Calculated properties

r²SCAN+rVV10//rev-vdW-DF2 run on reaction RuO(dmpd)* → Ru(dmpd)* + O* on Ru(10-15), dmpd: 2,4-dimethylpentadienyl (remark: this method puts whole depositions too far uphill) finished: reaction energy E_rxn, non-interacting separate adsorbates = -0.64 eV
rev-vdW-DF2//r²SCAN+rVV10 run on amorphous SiO₂ surface with an OH density of 4.1 nm⁻², reaction O-H* + HfCp(NMe2)3 → O-Hf(C5H5)(NMe2)2* + HNMe2 (HfCp(NMe2)3 = (cyclopentadienyl)tris(dimethylamido)hafnium) at a full inhibitor layer of HCOOH (bound by HCOOH + OH* → CHO2* + H2O; 4.1 per nm²), less one molecule per cell,, lateral cell area: 1.45 nm² (remark: not checked against measurements; one patch of a glass that a learned potential made; other bonds change too; the slab has a lower form) finished: adsorbed-product state energy with respect to the isolated reactants = -1.43 eV, E(separated products) − E(separated reactants) = -1.15 eV
RPBE//rev-vdW-DF2 run on carbon-depositing step CNH₂* → NH₂* + C* on the (110) face of molybdenum (remark: not checked against measurements) finished: reaction energy E_rxn, non-interacting separate adsorbates = -0.63 eV
rev-vdW-DF2 run on the reaction Rh(MeCp)* + O* → Rh* + cyclo[C(CH3)(O)CHCHCHCH]* on Rh(111) (remark: this method puts whole depositions too far uphill) finished: reaction energy E_rxn, non-interacting separate adsorbates = 1.11 eV
optB88-vdW//r²SCAN+rVV10 run on W (110), bare, reaction [I]* + MoCl5 → Cl* + [I]MoCl4* at a full inhibitor layer of iodoethane (bound by EtI → C2H4* + I* + ½ H2; 2.7 per nm²), lateral cell area: 1.48 nm² (remark: not checked against measurements) finished: adsorbed-product state energy with respect to the isolated reactants = -1.25 eV, E(separated products) − E(separated reactants) = 1.02 eV
rev-vdW-DF2 run on the reaction CCHCHCCCH2CH2CO* → CH2CH2CCCHCHC* + CO* on Ir(211) (remark: not checked against measurements) finished: reaction energy E_rxn, non-interacting separate adsorbates = -0.70 eV
HSE06-D3(BJ)//r²SCAN+rVV10 with a CCSD(T) cluster correction run on otherwise H-saturated Si(110), reaction SiH3* + H* → SiH2* + H2(g) (elimination from an adsorbed fragment; the group's H leaves with the other site's H) at two bonded surface atoms (Si-SiH3 and Si-H), 1.25 nm² slab cell (remark: not checked against measurements; the path's product lies well above the lowest) finished: overall reaction energy, products separated = 2.84 eV, ΔE_rxn (adsorbed products, before desorption) = 2.79 eV, desorption energy of the gaseous product = 0.06 eV